Computed values

RPBE//r2SCAN+rVV10 gives the removal of one surface atom as SiF(g) on HF-adsorbed Si(100) (θ = 3.4 HF/nm², clean starting surface: p(2×2), buckled dimers) (1.18 nm² cell) (remark: not checked against measurements; an upper bound) an E$_{rem}$, lowest value among the sites found, any ligands sourced from the surface of 5.31 eV.